DFT results

- Ba23AgW7TcO48 (space group F-43m): r2SCANh magnetization M 0.00 μB per atom
- trigonal Cu₁₃BeO (copper beryllium oxide) (space group P3̄m1): r2SCAN magnetization M 0.00 μB per atom
- orthorhombic Hf-Os-Ag compound Hf₁₂Os₉Ag₅ (space group Cmmm): r2SCAN magnetization M 0.00 μB per atom
- BeInGeN3 (space group Cc): r2SCAN magnetization M 0.00 μB per atom
- triclinic ordered In₀.₅Al₀.₅Sb₀.₁₂₅As₀.₈₇₅ (space group P1): r2SCAN+rVV10 magnetization M 0.00 μB per atom
- orthorhombic In₃BO₆ (space group Pnma): r2SCAN magnetization M 0.00 μB per atom
- K6Hf12N17 (space group P2/m): r2SCAN magnetization M 0.00 μB per atom
- rhombohedral Rh₃Te₈ (rhodium telluride) (space group R3̄): r2SCAN+rVV10 magnetization M 0.00 μB per atom
- SrZn12 (space group Fm-3c): r2SCAN magnetization M 0.00 μB per atom
- orthorhombic Al₃SbTe₂Se (space group Pca2₁): r2SCAN+rVV10 magnetization M 0.00 μB per atom
- monoclinic CsSrMnCrN₄ (space group P2₁): r2SCAN magnetization M 0.00 μB per atom
- trigonal Ta₁₅SnGeC₁₄ (space group P3̄m1): r2SCAN magnetization M 0.00 μB per atom
- cubic Ca-Ni-In compound CaNi₄In (space group F4̄3m): r2SCAN (remark: the magnetic order is undecided) magnetization M 0.10 μB per atom
- LiSrYMg3N4 (space group C2/m): r2SCAN magnetization M 0.00 μB per atom
- monoclinic LiHf₇Si₇Te₇ (space group P2/c): r2SCAN magnetization M 0.00 μB per atom
- cubic Li-Rh-Cd-Sn compound LiRhCdSn (space group F4̄3m): r2SCAN magnetization M 0.00 μB per atom